Computed values

Compound; Space group; Theory; Result
SrAl₂S₄; Cccm; r²SCAN+U ΔSCF; Stokes shift ΔS of Eu²⁺ 0.14 eV
KMgP; P4/nmm; r²SCAN+U ΔSCF; Stokes shift ΔS of Eu²⁺ 0.36 eV
inverse perovskite LiBaH₃; -; r²SCAN+U ΔSCF; "Stokes shift ΔS of Eu²⁺ 0.39 eV; Eu(II) 5d level depth ΔE below the host CB edge 0.17 eV"